First-principles data

| Crystal | Space group | Functional | Calculated G0W0+BSE optical gap [eV] | Lowest zero-momentum exciton energy E<sub>X</sub> (G0W0/BSE) [eV] | Calculated exciton binding energy included in the optical gap [eV] | lab value |
|---|---|---|---|---|---|---|
| Si<sub>3</sub>N<sub>4</sub> (trisilicon tetranitride) | P3 | G0W0 with the Bethe-Salpeter equation (from r2SCAN) | 6.39 | 6.39 | 0.49 | Si3N4 (amorphous): band gap 5.0 eV (298 K) |